| crystal | symmetry | case | measured | theory | remark | result |
|---|---|---|---|---|---|---|
| Y5Fe2Zn | I4/mcm | - | - | r2SCAN | - | volume 25.1 Å³ per atom |
| CuMnTe4O10 | P42/nbc | - | - | r2SCAN+U | - | net magnetic moment 0.00 μB per atom |
| RbUOBr4 | C2/m | - | - | r2SCAN+rVV10 | - | quadrupole coupling size (O) 1.49 MHz; highest NQR line (O) 0.445 MHz |
| Sc12TiAl3 | P4/mmm | - | - | r2SCAN | - | volume 22.2 Å³ per atom |
| Sr2Ag3Ga4Al | P-4m2 | - | - | r2SCAN | - | electrons per atom (filled shells, Al 3p) 2.3; band centre from the Fermi level (filled shells, Al 3p) -3.27 eV |
| epsilon-Ag3Sn | Pmmn | - | formation enthalpy -16.7 kJ/mol (ε, 298 K, nominal composition Ag0.744Sn0.256, tin solution calorimetry) | r2SCAN | - | formation energy 0.02 eV per atom |
| In3Ga8Al3 | Immm | - | - | r2SCAN | metallic, and in good metals electrons carry most of the heat | bulk over shear modulus 4.39; longitudinal sound speed 3.53 km/s; transverse sound speed 1.47 km/s; mean sound speed 1.67 km/s; Debye temperature 184 K; minimum lattice thermal conductivity 0.50 W/(m K) |
| Pd8ZnSb2 | Immm | - | - | r2SCAN | - | colour CIELAB (L*) 82; colour CIELAB (a*) 0.00; colour CIELAB (b*) 5; colour CIELAB (C*) 5 |
| Ti2Ni9As | P4/mmm | - | - | r2SCAN | metallic, and in good metals electrons carry most of the heat | bulk over shear modulus 2.15; longitudinal sound speed 6.31 km/s; transverse sound speed 3.38 km/s; mean sound speed 3.77 km/s; Debye temperature 500 K; minimum lattice thermal conductivity 1.4 W/(m K) |
| Ba2LaGaS5 | Cmc21 | - | - | r2SCAN+rVV10 | - | electrons per atom (filled shells, Ba 5p) 6.0; band centre from the valence band top (filled shells, Ba 5p) -11.58 eV; electrons per atom (filled shells, La 5d) 1.8; electrons per atom (filled shells, La 4f) 0.2; band centre from the valence band top (filled shells, La 4f) -0.82 eV; electrons per atom (filled shells, Ga 4s) 1.0 |
| Cs2ReO2Cl4 | I4/mmm | - | - | r2SCAN+rVV10 | - | volume 27.0 Å³ per atom |
| FrRbI2 | R-3m | - | - | r2SCAN+rVV10 | - | mean Bader basin volume (Fr) 47.4 Å³; mean Bader basin volume (Rb) 31.3 Å³; mean Bader basin volume (I) 64.2 Å³ |
| Na2TlGaSe4 | I-42m | - | - | r2SCAN+rVV10 | - | mean Bader charge (Na) 0.87 e; mean Bader charge (Tl) 0.74 e; mean Bader charge (Ga) 1.07 e; mean Bader charge (Se) -0.89 e |
| Y2MgSnC | P4/mmm | - | - | r2SCAN | - | colour CIELAB (L*) 74; colour CIELAB (a*) -2; colour CIELAB (b*) 4; colour CIELAB (C*) 4 |
| CaYPd6 | P4/mmm | - | - | r2SCAN | - | plasma frequency 4.31 eV; rms Fermi velocity 4.09 ×10⁵ m/s; resistivity times mean free path 13.8 ×10⁻¹⁶ Ω m²; lowest plasma frequency 4.30 eV; highest plasma frequency 4.32 eV; resistivity times mean free path along best axis 13.6 ×10⁻¹⁶ Ω m² |
| Ca2RuGaN | P4/mmm | recoil-free γ-ray resonance absorption by ruthenium-99 | - | r2SCAN | - | isomer shift against Ru metal (Ru) -0.10 mm/s; quadrupole coupling (Ru) -1.28 mm/s; field gradient Vzz (Ru) -16.5 ×10²¹ V/m²; field gradient's asymmetry (Ru) 0.00 |